We ran r²SCAN+rVV10 on NH3 adsorbed on a full inhibitor layer of acetic acid (bound by AcOH + OH* → C2H3O2* + H2O; 3.4 per nm²) on amorphous SiO2 with 4.1 OH per nm² (1.45 nm² cell) (remark: one patch of a glass that a learned potential made; the slab has a lower form) and found that its change in surface dipole moment per simulation cell upon adsorption (positive when its positive end faces outward) is 0.27 e Å, its zero-point vibrational energy correction to E_ads is 0.08 eV and its harmonic adsorption entropy at 250 °C and 1 bar is -135 J/(mol K).

When an O atom (bonded to 2 In, 1 Ga and 1 Zn; 3.85 Å from the defect) at an O vacancy (charge +2; the missing O was bonded to 1 In, 1 Ga and 1 Zn; nearest metals In at 2.5 Å, Zn at 2.7 Å, Ga at 2.8 Å, Zn at 3.0 Å and In at 3.1 Å) in amorphous InGaZnO4 of low density (5.24 g/cm³) is calculated with r2SCAN (remark: such values missed their lab check; a learned potential made the glass; the sign means little, as η is near 1), the ¹⁷O quadrupole coupling C_Q (eQV_zz/h) is -2.55 MHz and the quadrupolar asymmetry is 0.96.

We ran ωB97M-V/C-PCM//B3LYP-D4 on the aqueous cleavage of the Si-O bond of Si(CH2NH2)(OH)2-OSiH3 (a cluster model of a low-k film or a silane's monolayer) by OH⁻ (3 further explicit waters, etchant at 1 mol/L, associative path) (remark: this method missed its lab check) and found that its G(reactant complex) − G(separated reactants) at 25 °C is -59.9 kJ mol⁻¹, its ΔG_TS1 referenced to the separate reactants (Si–O bond making and H transfer, T = 25 °C) is -2.1 kJ mol⁻¹, its free energy ΔG of the reaction intermediate referenced to infinitely separated reactants (adduct, 25 °C) is -32.6 kJ mol⁻¹, its Gibbs free energy of TS2 (Si–O bond cleavage) relative to the separated reactants at 25 °C is -15.4 kJ mol⁻¹ and its ΔGPC relative to isolated reactants (T = 25 °C) is -45.5 kJ mol⁻¹.

We ran r²SCAN on HSE06 geometries on a pair made of substitutional copper on the zinc site and a zinc vacancy in wurtzite ZnO (charge -2, spin 1/2, about Cs symmetry, nucleus: Zn with 4 O at 1.95 to 1.98 Å, 3.23 Å from the atom with the most spin, mean of 2 alike) and found that its ⁶⁷Zn quadrupolar coupling constant CQ is 4.07 MHz and its site spin magnetisation (Voronoi-cell integration) is 0.000 electrons.

We ran HSE06 ΔSCF on r²SCAN+rVV10 geometries on a Pt atom (in C2H6Pt; bonded to 2 C, and to 2 Si of the surface) of reacted Pt(MeCp)Me3 (split into C8H13Pt (on Si) and CH3 (on Si)) on clean (100) surface of silicon with p(2×2) ordering of buckled dimers (coverage 0.85 per nm²) (remark: its lab check passed, but had no case like this; its calibration, in a metal, may not carry over; other products may be lower; less sure for a transition metal in a compound) and found that its Pt 4f7/2 binding energy (referenced to the vacuum level of the adsorbate-free surface, calibrated to one measured line) is 77.70 eV.

We ran r²SCAN ΔSCF on HSE06 geometries on a Si atom (bonded to 2 O at 1.64 to 1.68 Å, 1 N at 1.76 Å and 1 C at 1.92 Å; 1.8 Å from the defect's centre; 2.2 Å into the amorphous SiO2 from the interface at the Si face (0001) of 4H-SiC) at an O vacancy (charge +2; 2.0 Å into the amorphous SiO2 from the interface at the Si face (0001) of 4H-SiC) in a stack of nitrided SiO2 film on the polar 4H-SiC surfaces (remark: atoms' shifts narrowly missed their lab check; one small model of the interface; atoms move off their sites; the frozen core made Si's shifts 12% too large in test molecules) and found that its ΔBE (Si 2p, same atom, with defect minus without) is -0.12 eV.

We ran RPBE//rev-vdW-DF2 on a (10-15) slab of hexagonal Ru (No. 194) (outer planes as cut: Ru/Ru/Ru/Ru at depths of 0.0/0.7/0.8/1.5 Å) (remark: not checked against measurements) and found that its surface formation energy is 2.71 J/m2.

We ran r²SCAN+rVV10 on one HF molecule in Si30C10O55H30 model of organosilicate glass (SiCOH) with a methyl-to-silicon ratio of 1:3 (at one cell's bottleneck, centred 2.55 Å from the nearest atom of the undisturbed glass, closest contact H to O 2.01 Å) (remark: not checked against measurements; the glass is a bond-switching model; a lower path may be missing) and found that its overall permeation barrier along the optimal minimum-energy path (MEP) through the glass, referenced to the isolated gas species is -0.24 eV, its overall diffusion barrier along the optimal minimum-energy path (MEP) through the glass, referenced to the lowest-energy site is 0.37 eV and its ZPE correction to the permeation barrier is 0.04 eV.

When gaseous B2H6 (name: diborane) is calculated with r²SCAN-D4//ωB97X-D3(BJ) (remark: this method's mean absolute error is over its lab check's limit), the vertical ionisation energy (VIE) is 11.50 eV.

When an O atom (bonded to 1 In and 3 Zn at 1.95 to 2.13 Å) in amorphous In-Zn oxide (In:Zn = 1:2) (defect-free, quenched sample 2) is calculated with r2SCAN (remark: such values missed their lab check; a learned potential made the glass), the ¹⁷O quadrupole coupling C_Q (eQV_zz/h) is 1.85 MHz and the quadrupolar asymmetry is 0.73.

When substitutional boron on the carbon site in 4H-SiC (4H polytype, charge +1, spin 1, on the quasi-cubic site of C, about Cs symmetry, nucleus: B with 4 Si at 1.93 to 2.01 Å, part of the defect and with the most spin) is calculated with r²SCAN on HSE06 geometries (remark: the ground state is unsure; in a test radical the isotropic part was over 25% off the all-electron value), the ¹¹B isotropic HFCC is 23.5 MHz and the ¹¹B anisotropic hyperfine constant b (A∥ = a + 2b) is -9.21 MHz.

We ran rev-vdW-DF2//r²SCAN+rVV10 on the reaction O-H* + Hf(MeCp)2Me2 → O-Hf(MeCp)Me2* + MeCpH (Hf(MeCp)2Me2 = dimethylbis(methylcyclopentadienyl)hafnium) at a full inhibitor layer of butanethiol (bound by BuSH + OH* → C4H9S* + H2O; 3.3 per nm²), less one molecule per cell, on a-HfO2 (6.7 OH/nm²) (1.19 nm² cell) (remark: not checked against measurements; one patch of a glass that a learned potential made; the separated products may be too high) and found that its ΔEr for non-interacting reactants going to non-interacting products is -0.37 eV.

We ran PBEsol on r²SCAN+rVV10 geometries on a free-standing (111) film of 4 cation layers cut from polar orthorhombic (Pca21) ZrO2 (polar axis c, 1×2 cell, with 1 × (O²⁻ added on the positive face and O²⁻ taken off on the negative face) per 92 Å² cell) (remark: not checked against measurements) and found that its surface formation energy (mean of both faces) is 1.22 J/m2, its energy difference E − Em (m: bulk monoclinic P21/c phase) is 488.9 meV per cation, its relative energy of the parent bulk polymorph, referenced to bulk monoclinic P21/c is 52.3 meV per cation, its energy of the modified slab minus that of the bare slab, per pair of charges added to the faces is -0.441 eV and its E_vac at the face with positive polarisation charge referenced to E_vac at the face with negative polarisation charge is 0.21 eV.

We ran rev-vdW-DF2 on the surface reaction NH3_ads → NH2_ads + H_ads on Mo(110) with 8.9 × 10¹⁴ cm⁻² of preadsorbed Cl (1.12 nm² cell) (remark: this method missed its lab check on clean surfaces' barriers; the barrier may be too high, as the path starts above the reactants' lowest state) and found that its transition-state energy referenced to the vapor-phase reactant is 0.85 eV and its ΔETS relative to the clean surface (gas-phase reference for both) is 1.20 eV.

When a layer of OH adsorbed on the silicon/titanium-terminated (131) face of TiSi2 in the C54 structure (indexed with a < b < c) (1.11 nm² cell) is calculated with rev-vdW-DF2 (remark: not checked against measurements), the mean formation energy per adsorbate at 0.9 per nm², against H2O(g) and H2(g) is -1.52 eV, the mean formation energy per adsorbate at 2.7 per nm², against H2O(g) and H2(g) is -1.51 eV, the mean formation energy per adsorbate at 5.4 per nm², against H2O(g) and H2(g) is -1.27 eV, the mean formation energy per adsorbate at 8.1 per nm², against H2O(g) and H2(g) is -1.18 eV and the mean formation energy per adsorbate at 10.9 per nm², against H2O(g) and H2(g) is -1.06 eV.

We ran B2GP-PLYP-D3(BJ)//ωB97X-D3(BJ) on the gas-phase dissociative ionization e⁻ + BH3(NHMe2) → BH2(NHMe2)⁺ + H + 2 e⁻ (remark: not checked against measurements) and found that its reaction threshold energy from thermochemistry at 0 K is 9.42 eV.

We ran RPBE on rescaled rev-vdW-DF2 geometries on a single P_Si defect 4.5 Å beneath the Si-terminated CoSi2(111) surface (remark: the same calculation in rev-vdW-DF2 missed its lab check on pure metals; the thin clean slab is slightly more stable with its upper planes slid) and found that its P-on-Si defect formation energy E_f (chemical potentials: gas-phase PH3 − 3/2 H2 for P, elemental solid for Si) is 0.26 eV and its seg. energy (ref. like site at depth 6.1 Å, negative favors this site) is 0.01 eV.

When the reaction O-H* + Hf(MeCp)2Me(OMe) → O-Hf(MeCp)2Me* + MeOH (Hf(MeCp)2Me(OMe) = methoxo(methyl)bis(methylcyclopentadienyl)hafnium) on amorphous WO3 with 4.1 × 10¹⁴ OH/cm² (model of W native oxide) (1.46 nm² cell) is calculated with r²SCAN+rVV10 (remark: not checked against measurements; one patch of a glass that a learned potential made), the final-state energy with products adsorbed, relative to reactants at infinite separation is -1.46 eV, the ΔEr for non-interacting reactants going to non-interacting products is -0.83 eV and the reaction energy for desorption of the gaseous product is 0.63 eV.

We ran RPBE//rev-vdW-DF2 on the reaction RhCp(CO)2* → Rh(CO)2* + (Cp)* on Rh(111) precovered with 1.9 (Cp) per nm² (1.57 nm² cell) (remark: DFT didn't follow the whole path; the clean surface's value is doubtful; it binds differently on the clean surface) and found that its ΔETS relative to the clean surface (gas-phase reference for both) is 1.72 eV.

We ran r²SCAN+rVV10 on wurtzite AlN doped with 33.3% In on the cation sites ((0001) film at -1% biaxial strain, one quasi-random Al32In16N48 cell) and found that its unit-cell volume per cation site is 23.45 Å^3, its unit-cell c/a ratio is 1.638, its mean wurtzite u value is 0.3767 and its average biaxial film stress σf (compressive negative) is -4.0 GPa.

We ran rev-vdW-DF2 on r²SCAN+rVV10 geometries on one H2 molecule in a-SiOC (9 at.% C, H-free, Si42C10O64 supercell) (at one cell's bottleneck, in a ring of 7 Si and 7 O atoms, centred 2.3 Å from the nearest atom of the undisturbed glass, closest contact H to O 2.21 Å) (remark: not checked against measurements; the glass is a bond-switching model) and found that its overall permeation barrier along the optimal minimum-energy path (MEP) through the glass, referenced to the isolated gas species is 0.23 eV and its overall diffusion barrier along the optimal minimum-energy path (MEP) through the glass, referenced to the lowest-energy site is 0.37 eV.

When oxygen interstitial defect in amorphous In-Ga-Zn oxide of metal composition In:Ga:Zn = 4:1:1 (at a site where it rests at charge 0 as a peroxide ion, with O bonded to Ga at 1.89 Å, In at 2.26 Å, and O bonded to Zn at 1.98 Å, In at 2.21 Å, Ga at 2.21 Å, Fermi level at the conduction band minimum, against ½O2) is calculated with DD-PBE0 (remark: a learned potential made the glass; not checked against measurements, and a related check on crystals missed; a single hole may be bound too weakly; one site in one model; includes a lasting rearrangement of the glass), the defect formation energy E^f[X^q] for q = -1 is -0.27 eV.

When orthorhombic ScPdZn (No. 63) (r2SCAN structure, axes a < c < b) is calculated with LAK, the average Fermi velocity is 6.06 ×10⁵ m/s.

We ran RPBE on rescaled r²SCAN geometries on an unsupported (110) film with a thickness of 1.06 nm, made of cubic IrAl (No. 221) (5 atomic layers, with 7.9 Cl atoms/nm² adsorbed in an ordered layer on the top face, 300 K, current along [001]) (remark: not checked against measurements; the adsorbed atoms are so close that they probably repel and overlap) and found that its ballistic electrical conductance per unit width with a rigid -0.2 eV shift of the Fermi level is 10.1 G₀/nm, its ballistic electrical conductance per unit width with a rigid -0.1 eV shift of the Fermi level is 9.46 G₀/nm, its ballistic electrical conductance per unit width with a rigid +0.1 eV shift of the Fermi level is 8.66 G₀/nm and its ballistic electrical conductance per unit width with a rigid +0.2 eV shift of the Fermi level is 7.52 G₀/nm.

We ran r²SCAN-D4//ωB97X-D3(BJ) on dissociative electron ionisation of isolated FeF2(CO)3 (products: FeF2(CO)2, CO⁺, 2 e⁻) (remark: not checked against measurements) and found that its reaction threshold energy from thermochemistry at 0 K is 14.05 eV.

When boron in an interstitial position in β-Si3N4 is calculated with HSE06 (remark: a lower state may be missing; this method missed its lab check), the highest stable charge state is 3 e and the lowest thermodynamically stable charge state is -3 e.

Experiment gives Cu (Fm-3m) a mean surface energy of 1.73 J/m² (at high temperature, zero creep). We ran r²SCAN+rVV10 on rescaled PBEsol geometries on a (553) slab of cubic Cu (No. 225) (unreconstructed, vicinal to (111)) (remark: not checked against measurements) and found that its surface formation energy is 1.99 J/m2.

We ran PBEsol on r²SCAN+rVV10 geometries on SrTiO3 (perovskite, 8 f.u.) with 1 Bi-for-Sr and 1 Li-for-Sr substitutions (lowest arrangement found, stress-free, space group P4mm, pseudocubic axes a ≤ b ≤ c) (remark: not checked against measurements) and found that its average Born effective charge of O along the a axis is -3.11 e, its average Born dynamical charge of O along b is -3.11 e and its mean Z*cc(O) is -2.76 e.

When a gallium vacancy in wurtzite GaN (No. 186) (charge -2, spin 1/2, about Cs symmetry, nucleus: Ga with 4 N at 1.94 to 1.96 Å, 4.74 Å from the atom with the most spin, mean of 2 alike) is calculated with DD-PBE0 on HSE06 geometries (remark: the isotropic part lacks core polarization), the isotropic hf interaction constant a of ⁶⁹Ga is 4.12 MHz and the Ga-69 dipolar hyperfine constant A_dip (A∥ = A_iso + 2A_dip) is 1.98 MHz.

When AuTlSb (Pna21) (r2SCAN structure, axes c < a < b) is calculated with HSE06 (remark: without dispersion, so weakly bound layers or chains may lie too far apart), the ballistic conductance per unit area across the (001) plane is 0.0947 ×10¹⁵ S/m², the ballistic conductance per unit area across the (100) plane is 0.0824 ×10¹⁵ S/m², the ballistic conductance per unit area across the (010) plane is 0.136 ×10¹⁵ S/m², the ballistic conductance per unit area across the (110) plane is 0.0980 ×10¹⁵ S/m², the ballistic conductance per unit area across the (101) plane is 0.0957 ×10¹⁵ S/m² and the ballistic conductance per unit area across the (011) plane is 0.108 ×10¹⁵ S/m².

We ran transition-state theory on rev-vdW-DF2//r²SCAN+rVV10 on MoCl5 adsorbed on a full inhibitor layer of butylamine (bound by BuNH2 → C4H10N* + ½ H2; 6.1 per nm²) on W(110) (clean surface) (1.48 nm² cell, gas at 10 Pa) (remark: not checked against measurements; each molecule is taken to wait as the bound ion; the adsorbed precursor is ionized, so this holds only at about one per cell; with estimated vibrations) and found that its log10 of the equilibrium fractional coverage of the molecular (non-dissociated) precursor state at 400 °C, ignoring its reactions is -4.0.

When the gas-phase dissociation LaCl3(OMe2) → LaCl2(OMe2) + Cl is calculated with ωB97M-V//ωB97X-D3(BJ) (remark: not checked against measurements), the energy required to break the bond at T = 0 K is 5.65 eV.